DFT results

HISS predicts that interstitial molecular O2 in low-density amorphous InGaZnO4 (ρ = 5.53 g/cm³) (mean over sites beside voids) (remark: a learned potential made the glass; not checked against measurements; it may sooner change its charge at most sites; a lower hop is often missed; one hop doesn't show how mobile it is) has a lowest activation barrier ΔE‡ for single-step O2 migration (charge 0) of 1.66 eV.
HISS predicts that Cl occupying the oxygen site in amorphous 4:1:1 In-Ga-Zn oxide (mean across sites) (remark: a learned potential made the glass; not checked against measurements; a lower hop is often missed; one hop doesn't show how mobile it is; the sites that gave a value needn't be typical) has a lowest Cl hopping barrier, q = +1 of 1.02 eV.
HSE06 (relaxed in HSE06) gives interstitial hydrogen in amorphous indium silicon oxide (In:Si = 5:1) (mean across sites) (remark: a learned potential made the glass; not checked against measurements) a minimum single-hop proton migration barrier to another O, q = +1 of 0.70 eV.
HISS predicts that interstitial O in amorphous In-Ga-Zn-O with an In:Ga:Zn atomic ratio of 1:3:2 (mean across sites) (remark: a learned potential made the glass; not checked against measurements; it may sooner change its charge at some sites; a lower hop is often missed) has a lowest single-hop barrier (charge -2, the spare oxide ion moves on) of 0.99 eV.
HISS gives an interstitial O2 molecule in 1:2:1 amorphous In-Ga-Zn oxide (ratio In:Ga:Zn) (mean over sites beside voids) (remark: a learned potential made the glass; not checked against measurements; it may sooner change its charge at most sites; a lower hop is often missed; one hop doesn't show how mobile it is; the sites that gave a value needn't be typical) a lowest activation barrier ΔE‡ for single-step O2 migration (charge 0) of 2.28 eV.
DFT-HSE06 predicts that V_O in amorphous In-Sn-Zn-O (In:Sn:Zn = 4:1:1 at. ratio) (4-site average, 3 In + 1 Zn around O) (remark: a learned potential made the glass; not checked against measurements) has a smallest single-jump barrier for the vacancy to move, charge +2 of 0.77 eV.